DFT results

gas-phase ion-pair formation e⁻ + Zr(vinyl)(OMe)3 → Zr(vinyl)(OMe)2⁺ + OCH3⁻ + e⁻ by r2SCAN-D4//ωB97X-D3(BJ) (remark: not checked against measurements) -> thermochemical onset at 0 K 9.02 eV
bare Ru(0001), full inhibitor layer of chlorotrimethylsilane (bound by SiMe3Cl → SiC3H8Cl* + ½ H2), 1.57 nm² cell, 1.9 molecules per nm² by r2SCAN+rVV10 (remark: this method missed its lab check on layers' densities and losses; a denser layer of further products may form; a molecule has in effect broken; another form might fill its gaps; other bonds change too) -> ΔE_rxn for re-adsorbing the most weakly bound molecule 0.58 eV
Rh3 Te2 in Cmcm, relaxed using the r2SCAN functional, a the shortest axis and b the longest by LAK -> areal ballistic conductance for transport normal to the (111) plane 0.579 ×10¹⁵ S/m²
β-Si3N4(0001) with 6.0 NH2 and 6.0 NH per nm², after replacing 0.7 NH2 per nm² by Br, 1.50 nm² cell by r2SCAN+rVV10 -> vacuum-level shift ΔE_vac from the unmodified surface, with the slab-interior potential as reference 0.33 eV
the gas-phase dissociation ZnEt⁻ → Zn + C2H5⁻ by ωB97M-V//ωB97X-D3(BJ) (remark: not checked against measurements) -> D(0 K) 1.44 eV
amorphous In-Ga oxide (In:Ga = 3:1), O atom (bonded to 3 In; 3.26 Å from the defect) at an O vacancy holding one H (charge +1; as H on metal; the missing O was bonded to 1 In and 2 Ga; nearest metals Ga at 2.1 Å, In at 2.3 Å, Ga at 2.7 Å, Ga at 3.3 Å and In at 3.5 Å) by r²SCAN (remark: such values missed their lab check; a learned potential made the glass) -> C_Q(¹⁷O) 5.83 MHz, quadrupolar asymmetry parameter η_Q 0.53
aluminium nitride (AlN), interstitial carbon atom (C_i), charge +4, C3v symmetry, atom: the defect's C, with 3 N and 3 Al as neighbours by r²SCAN -> Einstein frequency along the stiffest axis (all other atoms fixed) 1073 cm⁻¹, middle principal Einstein frequency of the atom with the rest of the lattice held fixed 1071 cm⁻¹, Einstein wavenumber along the softest principal axis (all other atoms fixed) 720 cm⁻¹
three-coordinated Ge defect (2 × Ge, 1 × O neighbors) near the interface of Ge(001) with Al2O3, 0.3 Å into the Ge from interface 2, the lower (001) face of Ge against Al2O3, total charge +1, reaction: among the atoms of Ge-H + H in a bond of the channel, a step that breaks Ge-H, Ge-H, Ge-H and O-Al and forms Ge-H, Ge-Ge and O-H by r²SCAN (remark: one path at one site in one model; a more direct path may be much lower; more than one step, with one saddle converged; only H's modes are counted; not checked against measurements) -> ΔE_ZPE‡ (forward, H) -0.080 eV, zero-point energy contribution to the forward reaction barrier for deuterium -0.056 eV, zero-point contribution to the barrier of the back reaction with hydrogen -0.193 eV, zero-point energy correction to the reverse barrier for deuterium -0.136 eV, ΔZPE of reaction for H 0.113 eV, ZPE(final state) − ZPE(initial state), D isotope 0.080 eV